Calculated properties

Crystal & System & Functional & Remark & Result \\
\hline
methylated amorphous SiO$_2$ with 2.8 × 10¹⁴ Si-CH$_3$/cm² and 1.4 × 10¹⁴ OH/cm² (SiOCH model) & tricarbonyl(1,3-cyclohexadiene)ruthenium adsorbed on a full inhibitor layer of acetic acid (bound by AcOH + OH* → C2H3O2* + H2O; 0.7 per nm²), A = 1.45 nm² per cell & transition-state theory on optB88-vdW//r²SCAN+rVV10 & not checked against measurements; one patch of a glass that a learned potential made; the slab may have a lower form; with estimated vibrations & log10 k$_{des}$ (k$_{des}$ in s⁻¹) for desorption of the intact molecule at 150 °C 10.2; log10 k$_{des}$ (k$_{des}$ in s⁻¹) for desorption of the intact molecule at 250 °C 11.7; log10 k$_{des}$ (k$_{des}$ in s⁻¹) for desorption of the intact molecule at 350 °C 12.7 \\
clean Mo(110) surface & HfCl4 adsorbed on a full inhibitor layer of butanal (bound by butanal → C4H7O* + ½ H2; 5.9 per nm²), A = 1.54 nm² per cell & transition-state theory on rev-vdW-DF2//r²SCAN+rVV10 & not checked against measurements; with estimated vibrations & log10 k$_{des}$ (k$_{des}$ in s⁻¹) for desorption of the intact molecule at 150 °C 12.8 \\